β-ZrF<sub>4</sub> (100) surface, reaction Zr* + 4 F* + 4 CH4(g) → Zr vacancy + Zr(CH3)4(g) + 4 HF(g) at a top Zr atom (originally bonded to 6 F), cell area 1.54 nm²
functional: ωB97M-V//r2SCAN+rVV10
remark: r2SCAN+rVV10 missed its lab check on which materials etch
overall reaction energy per atom removed: 13.33 eV

surface-fluorinated bixbyite In<sub>2</sub>O<sub>3</sub>(111) (F coverage: 3.4 atoms/nm²), reaction In* + 3 F* + Hacac(g) → In vacancy + InF2(acac)(g) + HF(g) at a top In atom (originally bonded to 3 O and 3 F), cell area 1.78 nm²
functional: ωB97M-V//r2SCAN+rVV10
remark: r2SCAN+rVV10 missed its lab check on which materials etch
overall reaction energy per atom removed: 5.68 eV

bulk ZnO (P63mc), etch reaction ZnO(s) + 2 HCl(g) + 2 NH3(g) → ZnCl2(NH3)2(g) + H2O(g)
functional: HSE06-D3(BJ)//r2SCAN+rVV10
remark: only r2SCAN+rVV10 has a lab check's verdict
overall reaction energy per atom removed: -1.78 eV

fluorinated m-HfO<sub>2</sub>(-111) with 18.3 F/nm², reaction Hf* + 4 F* + 3 HCOOH(g) → Hf vacancy + HfF(HCOO)3(g) + 3 HF(g) at a top Hf atom (originally bonded to already come out onto the surface, 6.3 Å from its site, and has 6 F), on a reconstructed surface, cell area 1.31 nm²
functional: HSE06-D3(BJ)//r2SCAN+rVV10
remark: r2SCAN+rVV10 missed its lab check on which materials etch; the surface has many rebuilt forms, and lower ones may exist; the surface is metastable, as it has a lower form
overall reaction energy per atom removed: 3.12 eV

Cu(111) carrying one adatom, reaction Cu* + Hhfac(g) → Cu(hfac)(g) + 0.5 H2(g) at the added Cu atom (originally bonded to 3 Cu), cell area 1.37 nm²
functional: RPBE//r2SCAN+rVV10
remark: not checked against measurements
overall reaction energy per atom removed: 1.02 eV

(01-12)-oriented InF<sub>3</sub> surface, reaction In* + 3 F* + SiCl4(g) → In vacancy + InF2Cl(g) + SiFCl3(g) at a top In atom (originally bonded to 6 F), cell area 1.17 nm²
functional: HSE06-D3(BJ)//r2SCAN+rVV10
remark: r2SCAN+rVV10 missed its lab check on which materials etch
overall reaction energy per atom removed: 3.70 eV

fivefold-coordinated site on the α-AlF<sub>3</sub> (01-12) surface, reaction Al* + 3 F* + 2 SiH4(g) → Al vacancy + AlH2F(g) + 2 SiH3F(g) at a top Al atom (originally bonded to 5 F), cell area 1.92 nm²
functional: rev-vdW-DF2//r2SCAN+rVV10
remark: r2SCAN+rVV10 missed its lab check on which materials etch
overall reaction energy per atom removed: 5.84 eV

fluorinated β-Ga2O3(010), with 11.6 F per nm², reaction Ga* + 3 F* + 2 CH3OH(g) → Ga vacancy + GaF(OCH3)2(g) + 2 HF(g) at a top Ga atom (originally bonded to 3 F and 2 O), 1.37 nm² cell
functional: r2SCAN+rVV10
remark: this method missed its lab check on which materials etch; the surface is metastable, as it has a lower form
overall reaction energy per atom removed: 5.44 eV

HfF4(100), reaction Hf* + 4 F* + HI(g) → Hf vacancy + HfF3I(g) + HF(g) at a top Hf atom (originally bonded to 6 F), 1.52 nm² cell
functional: r2SCAN+rVV10
remark: this method missed its lab check on which materials etch
overall reaction energy per atom removed: 3.96 eV

bulk solid LaF<sub>3</sub> (P-3c1), etch reaction LaF3(s) + pyridine(g) → LaF3(py)(g) (py = pyridine)
functional: ωB97M-V//r2SCAN+rVV10
remark: only r2SCAN+rVV10 has a lab check's verdict
overall reaction energy per atom removed: 3.63 eV

GaF3(01-12) at its sixfold site, reaction Ga* + 3 F* + CH4(g) → Ga vacancy + GaF2(CH3)(g) + HF(g) at a top Ga atom (originally bonded to 6 F), 2.01 nm² cell
functional: ωB97M-V//r2SCAN+rVV10
remark: r2SCAN+rVV10 missed its lab check on which materials etch
overall reaction energy per atom removed: 4.87 eV

β-ZrF4(100), reaction Zr* + 4 F* + HNMe2(g) → Zr vacancy + ZrF3(NMe2)(g) + HF(g) at a top Zr atom (originally bonded to 6 F), 1.54 nm² cell
functional: rev-vdW-DF2//r2SCAN+rVV10
remark: r2SCAN+rVV10 missed its lab check on which materials etch
overall reaction energy per atom removed: 3.65 eV

bulk solid CoO (Fm-3m), etch reaction CoO(s) + 2 Hacac(g) → Co(acac)2(g) + H2O(g)
functional: rev-vdW-DF2//r2SCAN+rVV10
remark: only r2SCAN+rVV10 has a lab check's verdict; another spin state is close in energy
overall reaction energy per atom removed: 0.10 eV

amorphous HfO<sub>2</sub> (6.7 F nm⁻²), reaction Hf* + 4 F* + 4 Hacac(g) → Hf vacancy + Hf(acac)4(g) + 4 HF(g) at a top Hf atom (originally bonded to 5 F and 1 O), cell area 1.19 nm²
functional: HSE06-D3(BJ)//r2SCAN+rVV10
remark: r2SCAN+rVV10 missed its lab check on which materials etch; one patch of a glass that a learned potential made; the surface is metastable, as it has a lower form
overall reaction energy per atom removed: 4.04 eV

(100)-oriented δ-ZnCl<sub>2</sub> surface, reaction Zn* + 2 Cl* + CH3OH(g) → Zn vacancy + ZnCl(OCH3)(g) + HCl(g) at a top Zn atom (originally bonded to 4 Cl), cell area 1.82 nm²
functional: ωB97M-V//r2SCAN+rVV10
remark: r2SCAN+rVV10 missed its lab check on which materials etch
overall reaction energy per atom removed: 3.60 eV

fluorinated alpha-Al<sub>2</sub>O<sub>3</sub>(0001), 10.2 F/nm², reaction Al* + 3 F* + 3 SiI4(g) → Al vacancy + AlI3(g) + 3 SiFI3(g) at a top Al atom (originally bonded to 3 F and 3 O), on a reconstructed surface, cell area 1.37 nm²
functional: rev-vdW-DF2//r2SCAN+rVV10
remark: r2SCAN+rVV10 missed its lab check on which materials etch; the starting site has a lower form; the surface has many rebuilt forms, and lower ones may exist
overall reaction energy per atom removed: 3.53 eV